Compound & Symmetry & experiment & Theory & Result \\
\hline
ScPd$_{5}$ & F-43m & - & PBE & density 9.531 g/cm³; mean distance to the nearest neighbour 2.756 Å; lattice constant a 7.381 Å; mean distance from the Sc site to its 16 nearest neighbours 3.095 Å \\
L12 FePd$_{3}$ & Pm-3m & a = 3.854 Å (AuCu3 type, 296 K, partially ordered, 12% Pd on Fe sites, X-ray powder diffraction) & PBEsol & density 11.13 g/cm³; mean distance to the nearest neighbour 2.705 Å; lattice constant a 3.825 Å; mean distance from the Pd site to its 12 nearest neighbours 2.705 Å \\
SrSc$_{2}$TiO$_{6}$ & R32 & - & PBEsol & density 4.306 g/cm³; mean distance to the nearest neighbour 1.957 Å; lattice constant a 5.529 Å; lattice constant c 14.04 Å; mean distance from the Ti site to its 3 nearest neighbours 1.828 Å \\
Ga$_{3}$AlP$_{2}$Sb$_{2}$ & Pmm2 & - & PBE & density 4.464 g/cm³; mean distance to the nearest neighbour 2.494 Å; lattice constant a 4.137 Å; lattice constant b 4.141 Å; lattice constant c 11.76 Å; mean distance from the P site to its 4 nearest neighbours 2.450 Å \\
AlSb & P6$_{3}$/mmc & AlSb (F-43m): density 4.26 g/cm³ (300 K) & PBEsol & density 5.357 g/cm³; mean distance to the nearest neighbour 2.847 Å; lattice constant a 4.086 Å; lattice constant c 6.377 Å; shortest distance from Al to another atom 2.847 Å \\
HgB$_{2}$CSn & Pmn2$_{1}$ & - & PBEsol & density 7.526 g/cm³; mean distance to the nearest neighbour 2.001 Å; lattice constant a 2.872 Å; lattice constant c 4.800 Å; mean distance from the Sn site to its 4 nearest neighbours 2.442 Å \\
cubic TiO$_{2}$ & Fm-3m & TiO2 (phase not stated): density 4.24 g/cm³ (given as specific gravity) & PBEsol & density 4.855 g/cm³; mean distance to the nearest neighbour 2.070 Å; lattice constant a 4.781 Å; shortest distance from Ti to another atom 2.070 Å \\
ZnTe & P6422 & ZnTe (cubic, F-43m): density 5.67 g/cm³ (single crystal) & PBE & density 6.016 g/cm³; mean distance to the nearest neighbour 2.715 Å; lattice constant a 4.346 Å; lattice constant c 9.767 Å; shortest distance from Zn to another atom 2.715 Å \\